Simulation summary

tetragonal Pt6CoCr (P4mm, tetragonal), ε_biax = +1% in the (001) plane by r2SCAN+rVV10 => magnetization M 0.00 Bohr magnetons per atom
monoclinic C2H6Zn (P21/c, monoclinic), at 6 GPa by mTASK => calculated energy gap 5.68 eV
orthorhombic FeCu2GeSe4 (Pmn21, orthorhombic) by PBEsol+DMFT (remark: not the ground state) => largest paramagnetic-state d-shell local moment at long times 3.831 μB, largest instantaneous d-shell magnetic moment 3.874 μB
Cd3Hg2SeTe4 (R3m) by SevenNet-0 (machine-learned potential) => formation energy from the elements -0.38 eV per atom
trigonal TaZrHfS6 (P3m1, trigonal), at 1 GPa by r2SCAN+D3(BJ) => a-axis length 3.537 angstrom, unit-cell edge length c 17.27 angstrom, calculated density 5.706 g/cm3, ⟨d_NN⟩ 2.515 angstrom, shortest bond length from Hf to its first coordination sphere 2.512 angstrom, maximum first-shell Hf–neighbour separation r_max 2.515 angstrom
tetragonal CdAs2 (I4122, tetragonal), ε_biax = +2% in the (110) plane by SevenNet-l3i5+D3(BJ) (machine-learned potential) => V/N 25.3 Å3/atom
tetragonal AlInAsSb (P4/mmm, tetragonal) by SCAN => V/N 23.1 Å3/atom
monoclinic Ag3Cl5 (C2/m, monoclinic) by PET-OMat-S (machine-learned potential) (remark: doubtful: it relaxed to a cell whose proportions differ from the given one's by over 8%; without LO-TO splitting) => top zone-centre optical mode 270 cm-1